## substrate-free HfO₂ film with a thickness of 6 cation layers, cut parallel to the (001) plane of the polar Pca21 crystal, polar axis ∥ c, per 1×2 cell of 52 Å²: 2 OH⁻ on the positive face, 2 H⁺ on the negative face, 1 Be-for-Hf substitutions, 1 O vacancy, with Be in the surface cation layer at the positive end of the polarization
r²SCAN+rVV10 results
remark: not checked against measurements; includes a lasting rearrangement of the host
solution energy (taking up wurtzite BeO and giving off monoclinic HfO2): 0.868 eV per Be